formula  symmetry  functional  remark  energy of mixing from MgSiO3 and MgSnO3 in the R-3 structure [meV/atom]
SnMg2SiO6  R3  PBEsol  doubtful: it includes the strain energy of another functional's geometry  29.52